[DFT-PBE] hexagonal AlTa3C2 in P63/mmc, (0001) in-plane biaxial strain of +2%, no out-of-plane cell relaxation: mean NN distance = 2.334 Å, min. Ta–1NN distance = 2.214 Å, first-shell Ta bond distance (max.) = 2.250 Å
[DFT-PBEsol] tetragonal SnMn2BaO6 in P4/mmm, under 3 GPa: volume per atom = 11.1 A^3/atom